Calculated properties

hexagonal Mn$_{4}$AuC$_{2}$As (#187) / GGA-PBEsol / net magnetic moment μ 1.01 Bohr magnetons per atom
tetragonal CrCu$_{3}$ (#139), cell parameters taken from CrAl$_{3}$ / r²SCAN+rVV10 / net magnetic moment μ 0.00 Bohr magnetons per atom
monoclinic CaTiF$_{5}$ (#15) / HSE / net magnetic moment μ 0.14 Bohr magnetons per atom
tetragonal TiPtNiCd (#119), cell parameters taken from TiPtNiZn / BEEF-vdW / net magnetic moment μ 0.00 Bohr magnetons per atom
cubic Cr$_{3}$Ge (#225) / r²SCAN / net magnetic moment μ 0.50 Bohr magnetons per atom
stibivanite (Sb$_{2}$VO$_{5}$) (#15), FM ordering / vdW-DF / net magnetic moment μ 0.12 Bohr magnetons per atom
triclinic Sr$_{3}$PbCu$_{2}$O$_{6}$ (#1), C2-ordered / optB88-vdW (remark: doubtful) / net magnetic moment μ 0.00 Bohr magnetons per atom
V2TiS4Se2 (P3m1), on the lattice of V2CrS4Se2 / DFT-LDA / net magnetic moment μ 0.14 Bohr magnetons per atom
Co3Ni (P63/mmc), at 8 GPa / mBEEF / net magnetic moment μ 1.46 Bohr magnetons per atom
RbMnSb (P4/nmm), on the lattice of RbMnBi / DFT-LDA / net magnetic moment μ 0.00 Bohr magnetons per atom
CoNi2Ga (P4/mmm) / r²SCAN / net magnetic moment μ 0.55 Bohr magnetons per atom
monoclinic FePt$_{2}$Ni (#10) / SCAN+rVV10 / net magnetic moment μ 1.16 Bohr magnetons per atom